First-principles data

At the r²SCAN-D4/SMD//B3LYP-D4 with 12 explicit outer waters level, the aqueous equilibrium [Ce(H2O)9]⁴⁺ + C2O4²⁻ ⇌ [Ce(C2O4)(H2O)6]²⁺ + 3 H2O (ligand, in any protonation state: oxalate) (remark: the same calculation in ωB97M-V/SMD missed its lab check; the method's mean absolute error on like measurements is 1.9 log units) shows a log10 of the binding constant at 25 °C of 15.7.